With r2SCAN+rVV10, we obtain for the reaction Si-CH3 + HCl → Si-Cl + CH4 of one molecule with one Si-CH3 bond in carbon-doped oxide (SiCOH) with one CH3 per Si (amorphous Si$_{22}$C$_{22}$O$_{33}$H$_{66}$ model) (scission of a representative 1.84 Å bond, with 3 O and 1 C around the attacked silicon and 3 H and 1 Si around the leaving carbon, whose other bonds lie 109°, 112° and 112° from it) (remark: this method missed its lab check on reaction energies; the glass is a bond-switching model) an energy change on reaction (starting from the free gas and the empty glass, by-product lost to the gas phase, negative if energetically favoured) of -1.09 eV.

Calculations on surface decomposition of SiI$_4$* to SiI$_3$* + I* on the Si termination of TiSi$_2$(111) in the C54 phase with r2SCAN+rVV10//rev-vdW-DF2 (remark: not checked against measurements) yield a ΔE of reaction with adsorbates at infinite separation of -1.25 eV.

Calculations on the reaction C2H4* → 2 CH2* on Si-terminated hexagonal MoSi2(10-11) with r2SCAN+rVV10//rev-vdW-DF2 (remark: not checked against measurements) yield a ΔE of reaction with adsorbates at infinite separation of -0.24 eV.

With r2SCAN+rVV10, we obtain for the reaction [C4H9S]* + AlCl3 → Cl* + [C4H9S]AlCl2 at a full inhibitor layer of butanethiol (bound by BuSH → C4H9S* + ½ H2; 5.7 per nm²) on bare Ru(0001) slab (lateral cell area: 1.57 nm²) (remark: not checked against measurements; the separated products may be too high) a ΔE$_{rxn}$ (separated reactants → separated products) of 1.23 eV.

With r2SCAN+rVV10//rev-vdW-DF2, we obtain for the CH$_2$NH* fragmentation step giving CH$_2$* + NH* on a θ-CuAl$_2$(001) slab terminated by Al (remark: not checked against measurements) a ΔE of reaction with adsorbates at infinite separation of -1.11 eV.

Calculations on N$_2$H$_4$* → NH$_2$NH* + H* on Mo(110) precovered with 7.1 NH/nm² (simulation cell of 1.12 nm² in the surface plane) with rev-vdW-DF2 (remark: not checked against measurements; the layer rearranges into a lower form than its reference; the layer has a lower arrangement that the search missed; the search may have missed a lower arrangement of the layer) yield a ΔE of reaction with adsorbates at infinite separation of -1.16 eV.

Calculations on the reaction AsH2* → AsH* + H* (decomposition of an adsorbed fragment; the group's H moves to a surface As atom that is three or more bonds from its site, and its As atom bonds to a surface As atom that is three or more bonds from its site) at two bonded surface atoms (Ga-AsH2 and As-H) on otherwise clean GaAs(110) (1.35 nm² cell) with RPBE//r2SCAN+rVV10 (remark: not checked against measurements) yield a reaction energy (ΔE$_{rxn}$) of 1.50 eV and a best-site reaction energy to the product, among the sites sampled of 0.87 eV.

Calculations on the ligand transfer F* + Al(CH3)3 → CH3* + AlF(CH3)2, which hands CH3 to a top Sn atom (originally bonded to 6 F) on SnF4(001) (1.65 nm² cell) with HSE06-D3(BJ)//r2SCAN+rVV10 (remark: not checked against measurements) yield a ΔE$_{rxn}$ (separated reactants → separated products) of -2.07 eV, an energy of the adsorbed products relative to the separated reactants, before desorption of -2.98 eV and a ΔE$_{des}$ of the gaseous product of 0.91 eV.

Calculations on the reaction Ge-H* + BuSH → Ge-SBu* + H2 (BuSH = butanethiol) on Si0.5Ge0.5(100), with OH on each dimer's Si and H on its Ge, on alternate sides of the row (lateral cell area: 1.22 nm²) with HSE06-D3(BJ)//r2SCAN+rVV10 (remark: not checked against measurements; one random arrangement of the alloy) yield a reaction energy with the products still adsorbed, referenced to the separated reactants of -0.92 eV, a ΔE$_{rxn}$ (separated reactants → separated products) of -0.85 eV and an energy required to desorb the gaseous product of 0.07 eV.

With ωB97M-V//r2SCAN+rVV10, we obtain for the reaction [C5H9O2]* + Hf(NMe2)4 → NMe2* + [C5H9O2]Hf(NMe2)3* (Hf(NMe2)4 = tetrakis(dimethylamido)hafnium) at a full inhibitor layer of pivalic acid (bound by tBuCOOH + OH* → C5H9O2* + H2O; 3.3 per nm²) on non-crystalline HfO$_2$ with 6.7 surface OH groups per square nanometer (lateral cell area: 1.19 nm²) (remark: not checked against measurements; a chelated product may be lower; a product has no bond to the surface, and might desorb; one patch of a glass that a learned potential made) a reaction energy with the products still adsorbed, referenced to the separated reactants of 0.25 eV.

Calculations on the reaction Mo(MeCp)(CO)2(NO) → Mo(MeCp)(CO)(NO)* + CO (Mo(MeCp)(CO)2(NO) = dicarbonyl(methylcyclopentadienyl)(nitrosyl)molybdenum) on non-crystalline SiO$_2$ with 4.1 surface OH groups per square nanometer (lateral cell area: 1.45 nm²) with rev-vdW-DF2//r2SCAN+rVV10 (remark: not checked against measurements; one patch of a glass that a learned potential made; the slab has a lower form) yield a reaction energy with the products still adsorbed, referenced to the separated reactants of 0.68 eV, a ΔE$_{rxn}$ (separated reactants → separated products) of 0.81 eV and an energy required to desorb the gaseous product of 0.12 eV.

With r2SCAN+rVV10, we obtain for the reaction Si(nPr)(OMe)3 → Si(nPr)(OMe)2* + OMe* (Si(nPr)(OMe)3 = trimethoxy(propyl)silane) on bare Pt(111) (1.07 nm² cell) (remark: not checked against measurements; its electronic state is in doubt) a reaction energy with the products still adsorbed, referenced to the separated reactants of -0.86 eV.